Crystal & Space group & Method & G$_H$ [GPa] & E$_{VRH}$ [GPa] & Elastic tensor component C$_{11}$ [GPa] & Elastic tensor component C$_{12}$ [GPa] & Elastic tensor component C$_{13}$ [GPa] & Elastic tensor component C$_{33}$ [GPa] \\
\hline
MnNi$_3$ & P6$_3$/mmc & PET-OMat-S (machine-learned potential) & 82.42 & 212.2 & 287.8 & 119.9 & 89.52 & 325.7 \\